Simulation summary

Crystal, Case, Method, Remark, Result
AlP (F-43m) with Ge on 1.56% of the P sites (3.8×10²⁰ cm⁻³), "periodic array of neutral dopants, at the undoped r2SCAN lattice, site symmetry 3m, no spin-orbit coupling", TASK on r2SCAN geometries, "not checked against measurements; another form is close in energy, and other methods may prefer it", net magnetic moment per dopant 1 μB; Ge magnetic moment 0.23 μB; mag. moment on the atoms bonded to Ge 0.09 μB
"substitutionally As-doped HfS2 (P-3m1, 1.04% of S sites, 3.1×10²⁰ cm⁻³)", "layered bulk, neutral dopants in a periodic supercell, undoped r2SCAN+rVV10 lattice parameters, without SOC", LAK on r2SCAN+rVV10 geometries, not checked against measurements, net magnetic moment per dopant 1 μB; As magnetic moment 0.30 μB; mag. moment on the atoms bonded to As 0.06 μB